r2SCAN run on Cd6SSeTe4 (space group P3m1) (remark: without LO-TO splitting) finished: highest zone-center phonon frequency = 270 cm-1